Calculated properties

γ-TiAl (P4/mmm) / r2SCAN (remark: not checked against measurements) / squared Drude plasma energy (along a) 27.1 eV² / squared Drude plasma energy (along c) 21.2 eV²
YAu2 (No. 139) / RPBE (remark: not checked against measurements) / squared Drude plasma energy (along a) 21.1 eV² / squared Drude plasma energy (along c) 24.8 eV²
SrPd5 (P6/mmm) / r2SCAN (remark: not checked against measurements) / squared Drude plasma energy (along a) 18.3 eV² / squared Drude plasma energy (along c) 28.9 eV²
MgAlSi (Pnma) / r2SCAN (remark: not checked against measurements) / squared Drude plasma energy (along a) 11.0 eV² / squared Drude plasma energy (along b) 48.7 eV² / squared Drude plasma energy (along c) 38.1 eV²
NiAs-type PtBi (P63/mmc) / r2SCAN (remark: not checked against measurements) / squared Drude plasma energy (along a) 56.6 eV² / squared Drude plasma energy (along c) 42.4 eV²
TiAl3-type TaNi3 / PBEsol (remark: not checked against measurements) / squared Drude plasma energy (along a) 20.2 eV² / squared Drude plasma energy (along c) 14.8 eV²
CaF2-type cobalt disilicide / PBEsol (remark: not checked against measurements) / squared Drude plasma energy 41.8 eV²
hexagonal WC (P-6m2) / r2SCAN (remark: not checked against measurements) / squared Drude plasma energy (along a) 9.93 eV² / squared Drude plasma energy (along c) 9.53 eV²
columbium (No. 229) / RPBE (remark: not checked against measurements) / squared Drude plasma energy 79.5 eV²
LuRh3B2 (No. 191) / r2SCAN (remark: not checked against measurements) / squared Drude plasma energy (along a) 7.96 eV² / squared Drude plasma energy (along c) 58.4 eV²
β-tungsten monoboride (No. 63) / RPBE (remark: not checked against measurements) / squared Drude plasma energy (along a) 41.6 eV² / squared Drude plasma energy (along b) 50.6 eV² / squared Drude plasma energy (along c) 61.5 eV²
Heusler Ni2ScAl / PBEsol (remark: not checked against measurements) / squared Drude plasma energy 28.8 eV²
MgIn3 (Pm-3m) / r²SCAN with spin–orbit coupling (remark: not checked against measurements) / squared Drude plasma energy 75.0 eV²
Al2NiSc (No. 63) / r2SCAN (remark: not checked against measurements) / squared Drude plasma energy (along a) 23.8 eV² / squared Drude plasma energy (along b) 16.2 eV² / squared Drude plasma energy (along c) 9.88 eV²
LiRuGa2 (Fm-3m) / PBEsol (remark: not checked against measurements) / squared Drude plasma energy 44.1 eV²
CaCu5 (P6/mmm) / RPBE (remark: not checked against measurements) / squared Drude plasma energy (along a) 28.2 eV² / squared Drude plasma energy (along c) 61.8 eV²